{"formula": "K2MnCrCl6", "sg": "I4/m", "xc": "r²SCAN+U+rVV10 shifted to the HSE06 gap", "onset of direct absorption at 1 per μm [eV]": 4.62, "theoretical onset above band gap [eV]": 1.52, "onset of direct absorption at 10 per μm [eV]": 4.84, "direct absorption at 589 nm [per μm]": 0.00, "efficiency of an ideal solar cell 0.5 μm thick by direct absorption [%]": 0.3}
{"formula": "Ho2Zn(SO4)2(TeO3)2", "sg": "#2", "xc": "r²SCAN shifted to the HSE06 gap", "remark": "4f levels left out", "onset of direct absorption at 1 per μm [eV]": 5.96, "theoretical onset above band gap [eV]": 0.13, "onset of direct absorption at 10 per μm [eV]": 5.98, "direct absorption at 589 nm [per μm]": 0.00, "efficiency of an ideal solar cell 0.5 μm thick by direct absorption [%]": 0.0}
{"formula": "Li2BaSnS4", "sg": "#121", "xc": "r²SCAN shifted to the HSE06 gap", "onset of direct absorption at 1 per μm [eV]": 4.09, "theoretical onset above band gap [eV]": 0.51, "onset of direct absorption at 10 per μm [eV]": 4.27, "direct absorption at 589 nm [per μm]": 0.00, "efficiency of an ideal solar cell 0.5 μm thick by direct absorption [%]": 0.0}
{"formula": "vanadium(III) oxyfluoride", "sg": "#62", "xc": "r²SCAN+U shifted to the HSE06 gap", "onset of direct absorption at 1 per μm [eV]": 3.22, "theoretical onset above band gap [eV]": 0.16, "onset of direct absorption at 10 per μm [eV]": 3.89, "direct absorption at 589 nm [per μm]": 0.00, "efficiency of an ideal solar cell 0.5 μm thick by direct absorption [%]": 2.5}
{"formula": "CsGaHP3O10", "sg": "#29", "xc": "r²SCAN shifted to the HSE06 gap", "onset of direct absorption at 1 per μm [eV]": 7.77, "theoretical onset above band gap [eV]": 0.76, "onset of direct absorption at 10 per μm [eV]": 8.66, "direct absorption at 589 nm [per μm]": 0.00, "efficiency of an ideal solar cell 0.5 μm thick by direct absorption [%]": 0.0}
{"formula": "K2Ca2WO6", "sg": "#12", "xc": "r²SCAN shifted to the HSE06 gap", "onset of direct absorption at 1 per μm [eV]": 5.28, "theoretical onset above band gap [eV]": 0.34, "onset of direct absorption at 10 per μm [eV]": 5.47, "direct absorption at 589 nm [per μm]": 0.00, "efficiency of an ideal solar cell 0.5 μm thick by direct absorption [%]": 0.0}
{"formula": "C16H19IO3S", "sg": "#2", "xc": "r²SCAN+rVV10 shifted to the HSE06 gap", "onset of direct absorption at 1 per μm [eV]": 4.30, "theoretical onset above band gap [eV]": 0.32, "onset of direct absorption at 10 per μm [eV]": 4.38, "direct absorption at 589 nm [per μm]": 0.00, "efficiency of an ideal solar cell 0.5 μm thick by direct absorption [%]": 0.0}
{"formula": "Cs2MnSiO4", "sg": "#36", "xc": "r²SCAN+U shifted to the HSE06 gap", "onset of direct absorption at 1 per μm [eV]": 4.64, "theoretical onset above band gap [eV]": 0.62, "onset of direct absorption at 10 per μm [eV]": 6.58, "direct absorption at 589 nm [per μm]": 0.00, "efficiency of an ideal solar cell 0.5 μm thick by direct absorption [%]": 0.0}
{"formula": "C6H10N4O6", "sg": "#15", "xc": "r²SCAN+rVV10 shifted to the HSE06 gap", "onset of direct absorption at 1 per μm [eV]": 5.20, "theoretical onset above band gap [eV]": 0.09, "onset of direct absorption at 10 per μm [eV]": 5.68, "direct absorption at 589 nm [per μm]": 0.00, "efficiency of an ideal solar cell 0.5 μm thick by direct absorption [%]": 0.0}
{"formula": "Mg30ZnFeO32", "sg": "#123", "xc": "r²SCAN+U shifted to the HSE06 gap", "onset of direct absorption at 1 per μm [eV]": 5.95, "theoretical onset above band gap [eV]": 2.21, "onset of direct absorption at 10 per μm [eV]": 6.38, "direct absorption at 589 nm [per μm]": 0.00, "efficiency of an ideal solar cell 0.5 μm thick by direct absorption [%]": 0.0}
{"formula": "CsSrPuBr6", "sg": "#163", "xc": "r²SCAN+rVV10 shifted to the HSE06 gap", "onset of direct absorption at 1 per μm [eV]": 5.51, "theoretical onset above band gap [eV]": 1.95, "onset of direct absorption at 10 per μm [eV]": 6.21, "direct absorption at 589 nm [per μm]": 0.00, "efficiency of an ideal solar cell 0.5 μm thick by direct absorption [%]": 0.1}
{"formula": "Mg4V2O9", "sg": "P-3c1", "xc": "r²SCAN shifted to the HSE06 gap", "onset of direct absorption at 1 per μm [eV]": 3.61, "theoretical onset above band gap [eV]": 0.10, "onset of direct absorption at 10 per μm [eV]": 4.01, "direct absorption at 589 nm [per μm]": 0.00, "efficiency of an ideal solar cell 0.5 μm thick by direct absorption [%]": 0.8}
{"formula": "strontium orthogermanate", "sg": "#40", "xc": "r²SCAN shifted to the HSE06 gap", "onset of direct absorption at 1 per μm [eV]": 5.16, "theoretical onset above band gap [eV]": 0.19, "onset of direct absorption at 10 per μm [eV]": 6.25, "direct absorption at 589 nm [per μm]": 0.00, "efficiency of an ideal solar cell 0.5 μm thick by direct absorption [%]": 0.0}
{"formula": "Cs5ReO6", "sg": "#12", "xc": "r²SCAN shifted to the HSE06 gap", "onset of direct absorption at 1 per μm [eV]": 3.92, "theoretical onset above band gap [eV]": 0.31, "onset of direct absorption at 10 per μm [eV]": 4.10, "direct absorption at 589 nm [per μm]": 0.00, "efficiency of an ideal solar cell 0.5 μm thick by direct absorption [%]": 0.1}
{"formula": "AcMo3(BO3)4", "sg": "#155", "xc": "r²SCAN+U shifted to the HSE06 gap", "onset of direct absorption at 1 per μm [eV]": 4.10, "theoretical onset above band gap [eV]": 0.08, "onset of direct absorption at 10 per μm [eV]": 4.50, "direct absorption at 589 nm [per μm]": 0.00, "efficiency of an ideal solar cell 0.5 μm thick by direct absorption [%]": 0.0}
{"formula": "K3PdHS2O6Cl2", "sg": "Cmc21", "xc": "r²SCAN shifted to the HSE06 gap", "onset of direct absorption at 1 per μm [eV]": 3.81, "theoretical onset above band gap [eV]": 0.14, "onset of direct absorption at 10 per μm [eV]": 3.95, "direct absorption at 589 nm [per μm]": 0.00, "efficiency of an ideal solar cell 0.5 μm thick by direct absorption [%]": 0.3}